First-principles data

PBE0-D3(BJ)//ωB97X-D3(BJ) run on gas-phase dissociative ionization e⁻ + AlMe(NH2)2 → AlMe(NH2)⁺ + NH2 + 2 e⁻ (remark: not checked against measurements) finished: 0 K thermochemical limit for the reaction = 10.86 eV
ωB97M-V//ωB97X-D3(BJ) run on electron-attachment-induced cleavage of vapor-phase LaFCl2 into neutral LaCl2 and the atomic fluorine anion (remark: not checked against measurements) finished: 0 K thermochemical limit for the reaction = 3.54 eV
CCSD(T)//ωB97X-D3(BJ) run on electron-attachment-induced cleavage of vapor-phase AlCl3(PH3) into neutral AlCl2(PH3) and the atomic chlorine anion (remark: not checked against measurements) finished: 0 K thermochemical limit for the reaction = 1.69 eV
CCSD(T)//ωB97X-D3(BJ) run on gas-phase dissociative ionization e⁻ + Si(allyl)Cl3 → Si(allyl)Cl2 + Cl⁺ + 2 e⁻ (remark: not checked against measurements) finished: 0 K thermochemical limit for the reaction = 17.69 eV
CCSD(T)//ωB97X-D3(BJ) run on gas-phase dissociative ionization e⁻ + AlCpMe2 → AlMe2 + Cp⁺ + 2 e⁻ (remark: not checked against measurements) finished: 0 K thermochemical limit for the reaction = 11.82 eV
ωB97M-V//ωB97X-D3(BJ) run on gas-phase dissociative electron attachment e⁻ + GeH2(NCMe) → GeH2⁻ + MeCN, NCMe: acetonitrile (remark: not checked against measurements) finished: 0 K thermochemical limit for the reaction = -0.38 eV
B2GP-PLYP-D3(BJ)//ωB97X-D3(BJ) run on the gas-phase ion-pair formation e⁻ + WHCl4 → WHCl3⁺ + Cl⁻ + e⁻ (remark: not checked against measurements) finished: 0 K thermochemical limit for the reaction = 7.59 eV
PBE0-D3(BJ)//ωB97X-D3(BJ) run on gas-phase ion-pair formation e⁻ + Zr(vinyl)(OMe)3 → Zr(OMe)3⁺ + C2H3⁻ + e⁻ (remark: not checked against measurements) finished: 0 K thermochemical limit for the reaction = 8.67 eV
ωB97M-V//ωB97X-D3(BJ) run on the gas-phase dissociative ionization e⁻ + WCp2H → WCpH + Cp⁺ + 2 e⁻ (remark: not checked against measurements) finished: 0 K thermochemical limit for the reaction = 13.73 eV
PBE0-D3(BJ)//ωB97X-D3(BJ) run on the gas-phase dissociative ionization e⁻ + IrO2Cl → IrO2 + Cl⁺ + 2 e⁻ (remark: not checked against measurements) finished: 0 K thermochemical limit for the reaction = 16.46 eV
ωB97M-V//ωB97X-D3(BJ) run on gas-phase ion-pair formation e⁻ + GaBr3(SMe2) → GaBr2(SMe2)⁺ + Br⁻ + e⁻ (remark: not checked against measurements) finished: 0 K thermochemical limit for the reaction = 6.83 eV
ωB97M-V//ωB97X-D3(BJ) run on neutral loss of N2 on electron ionization of gaseous Mo(CO)2(N2) (products: Mo(CO)2⁺ + N2 + 2 e⁻) (remark: not checked against measurements) finished: 0 K thermochemical limit for the reaction = 7.75 eV
PBE0-D3(BJ)//ωB97X-D3(BJ) run on reaction Hf(SiCl3)Cl3(g) + e⁻ → HfCl3(g) + SiCl3⁻(g) (remark: not checked against measurements) finished: 0 K thermochemical limit for the reaction = -0.07 eV
ωB97M-V//ωB97X-D3(BJ) run on electron-attachment-induced cleavage of vapor-phase C2F3Br into neutral CF2CBr and the atomic fluorine anion, parent molecule: bromotrifluoroethylene (remark: not checked against measurements) finished: 0 K thermochemical limit for the reaction = 1.73 eV
B2GP-PLYP-D3(BJ)//ωB97X-D3(BJ) run on gas-phase electron-impact dissociative ionization MoF5(NH2) + e⁻ → NH2⁺ + MoF5 + 2e⁻ (remark: not checked against measurements) finished: 0 K thermochemical limit for the reaction = 13.41 eV
ωB97M-V//ωB97X-D3(BJ) run on gas-phase dissociative ionization e⁻ + C6H5Cl → C6H4Cl⁺ (SMILES Clc1[c]cccc1) + H + 2 e⁻, parent molecule: chlorobenzene finished: 0 K thermochemical limit for the reaction = 13.44 eV
r2SCAN-D4//ωB97X-D3(BJ) run on the gas-phase dissociative electron attachment e⁻ + Mo(CO)4(PMe3) → Mo(CO)3(PMe3)⁻ + CO (remark: not checked against measurements) finished: 0 K thermochemical limit for the reaction = 0.67 eV
CCSD(T)//ωB97X-D3(BJ) run on gas-phase dissociative electron attachment e⁻ + Ru(CO)2(CNMe) → Ru(CO)(CNMe)⁻ + CO, CNMe: methyl isocyanide (remark: not checked against measurements) finished: 0 K thermochemical limit for the reaction = 0.77 eV
PBE0-D3(BJ)//ωB97X-D3(BJ) run on CHClI⁻ + Cl dissociation channel of electron attachment to an isolated CHCl2I molecule (remark: not checked against measurements) finished: 0 K thermochemical limit for the reaction = 1.56 eV
r2SCAN-D4//ωB97X-D3(BJ) run on gas-phase dissociative electron attachment e⁻ + SiMeF3 → SiF3⁻ + CH3 (remark: not checked against measurements) finished: 0 K thermochemical limit for the reaction = 1.89 eV
ωB97M-V//ωB97X-D3(BJ) run on gas-phase dissociative ionization e⁻ + PGMEA → CH3OCH2C(CH3)OC(O)CH3 + H⁺ + 2 e⁻, parent molecule: 1-methoxy-2-propyl acetate finished: 0 K thermochemical limit for the reaction = 17.61 eV
CCSD(T)//ωB97X-D3(BJ) run on gas-phase dissociative ionization e⁻ + HfCl2(NMe2) → HfCl(NMe2)⁺ + Cl + 2 e⁻ (remark: not checked against measurements) finished: 0 K thermochemical limit for the reaction = 11.79 eV
r2SCAN-D4//ωB97X-D3(BJ) run on gas-phase ion-pair formation e⁻ + GaMe2(GeH3) → GaMe2⁺ + GeH3⁻ + e⁻ (remark: not checked against measurements) finished: 0 K thermochemical limit for the reaction = 7.20 eV
CCSD(T)//ωB97X-D3(BJ) run on gas-phase ion-pair formation e⁻ + AlMe2I → AlMe2⁺ + I⁻ + e⁻ (remark: not checked against measurements) finished: 0 K thermochemical limit for the reaction = 6.97 eV